DFT results

Dy3Co6In5 (space group Immm) by PBE => average volume per atom 18.6 A^3/atom
NaLiMn₃O₆ (space group C2, No. 5), +1% uniaxial strain along [100] by PBEsol => lattice parameter a 5.359 angstrom, length of lattice vector b 8.408 angstrom, c-axis length 5.498 angstrom, ρ 4.170 g/cm3, mean NN distance 1.953 angstrom, d_min(Mn–first shell) 1.878 angstrom
ZnSiN₂ (space group R3m, No. 160), -2.4% biaxial strain in the (0001) plane by LDA (remark: without LO-TO splitting) => maximum zone-center phonon frequency (no LO-TO splitting) 1052 cm⁻¹
ordered Mg₁.₅Zn₀.₅SiO₄ (space group R3̄m, No. 166), +2.4% biaxial strain in the (0001) plane, other dimensions held by PBE => electron effective mass m* 0.34 m0
Pb2HgSe2Te (space group Immm) by r²SCAN => average volume per atom 29.1 A^3/atom
TaSbO₅ (space group I4mm, No. 107) by HSE06 => calculated minimum direct band gap 3.790 eV
Sc₂Se₂Te (space group R3m, No. 160), -1.5% biaxial strain in the (0001) plane by PBE+D3(BJ) => average volume per atom 24.1 A^3/atom
PdTa₂S₅Se, isolated sheet, +3% uniaxial strain along a shortest lattice vector, other dimensions held by PBEsol (remark: doubtful) => vacuum work function 5.52 eV